Simulation summary

SevenNet-l3i5 (machine-learned potential) predicts that a (100)-oriented orthorhombic NbO4Ti surface in #65 (9.9-Å-thick slab) has a surface energy of 0.80 J m⁻².
DFT-PBE predicts that the (010) surface of TlBiCl4 in Cmmm (20.2 Å film) (remark: doubtful: it includes the strain energy of another functional's geometry) has a surface energy of 0.00 J m⁻².
vdW-DF-cx predicts that a (010)-oriented orthorhombic NbS4V surface in #65 (16.6-Å-thick slab) (remark: doubtful: it includes the strain energy of another functional's geometry) has a surface energy of 0.55 J m⁻².
PET-OMAD-S+D3(BJ) (machine-learned potential) predicts that a (001)-oriented orthorhombic N5Ta3 surface in #63 (10.2-Å-thick slab) has a surface energy of 2.43 J m⁻².
DFT-PBE predicts that the (100) surface of Si3CSn2 in Imm2 (11.2 Å film) (remark: doubtful: it includes the strain energy of another functional's geometry) has a surface energy of 0.46 J m⁻².
DFT (LDA) predicts that a (11-20)-oriented rhombohedral AsP surface in #160 (12.7-Å-thick slab) (remark: doubtful: it includes the strain energy of another functional's geometry) has a surface energy of 0.76 J m⁻².
rigid-ion Morse (force field) predicts that the (100) surface of ZrTiO4 in Pmn21 (5.8 Å film) has a surface energy of 0.63 J m⁻².
DFT-PBEsol predicts that a (100)-oriented tetragonal CuLaOSe surface in #129 (6.1-Å-thick slab) (remark: doubtful: it includes the strain energy of another functional's geometry) has a surface energy of 0.84 J m⁻².
DFT (r2SCAN) predicts that a (10-10)-oriented trigonal CHf2N surface in #164 (8.2-Å-thick slab) (remark: doubtful: it includes the strain energy of another functional's geometry) has a surface energy of 2.69 J m⁻².
DFT-PBEsol gives a (100)-oriented orthorhombic CSi5 surface in #44 (5.3-Å-thick slab) a surface energy of 1.52 J m⁻².
r²SCAN+D3(BJ)+SOC predicts that the (110) surface of GaTaO4 in I41/amd (6.8 Å film) (remark: doubtful: it includes the strain energy of another functional's geometry) has a surface energy of 1.25 J m⁻².
DFT (r2SCAN) gives a (11-20)-oriented rhombohedral Ag2In surface in #166 (4.7-Å-thick slab) (remark: doubtful: it includes the strain energy of another functional's geometry) a surface energy of 0.75 J m⁻².
DFT-PBEsol predicts that a (010)-oriented orthorhombic MoTa2W2 surface in #42 (9.1-Å-thick slab) has a surface energy of 3.03 J m⁻².
PET-OMAD-S (machine-learned potential) predicts that the (110) surface of zircon (O4SiZr) (4.7-Å-thick slab) has a surface energy of 1.27 J m⁻².
MACE-MPA-0 (machine-learned potential) gives a (001)-oriented orthorhombic Sn surface in #64 (9.7-Å-thick slab) a surface energy of 0.29 J m⁻². Experiment gives Sn (I41/amd) a mean surface energy of 0.685 J/m² (in Sn vapour, wire stretching).
SevenNet-l3i5 (machine-learned potential) gives a (100)-oriented orthorhombic MgN2Si surface (10.6-Å-thick slab) a surface energy of 1.90 J m⁻².